{"formula": "amorphous SiO₂ surface with 4.1 fluorine atoms per square nanometer", "case": "etch step (*O)2SiF2 + HCl(g) → (*O)SiClF2 + *OH (HCl breaking the Si-O back bond; once the site has reacted with 1 HF), at the silicon atom that originally has 1.56 and 1.57 Å Si-F bonds and 1.60 and 1.60 Å Si-O bonds, losing the 1.60 Å bond, 1.45 nm² per cell", "xc": "HSE06-D3(BJ)//r2SCAN+rVV10 with a ωB97M-V cluster correction", "remark": "r2SCAN+rVV10 missed its lab check on barriers; one patch of a glass that a learned potential made; one site of one small amorphous model; the surface is metastable, as it has a lower form", "activation barrier relative to the adsorbed reactants [eV]": 1.45, "TS energy relative to isolated reactants [eV]": 1.19, "reverse barrier height [eV]": 1.01, "overall barrier height (largest energy of any state relative to any preceding state) [eV]": 1.45}
{"formula": "Ge(100)-(2×1), with one H on each dimer atom", "case": "reaction Ge-H* + Ti(NMe2)4 → Ge-Ti(NMe2)3* + HNMe2 (ligand exchange on a hydrogen-ended surface), 1.28 nm² cell", "xc": "r2SCAN+rVV10", "remark": "not checked against measurements; a lower path may exist", "activation barrier relative to the adsorbed state [eV]": 0.29, "ETS relative to separated reactants [eV]": -0.37, "reverse barrier from the adsorbed products [eV]": 0.34, "effective energy barrier including the desorption step (largest climb from any state to any later state) [eV]": 0.29}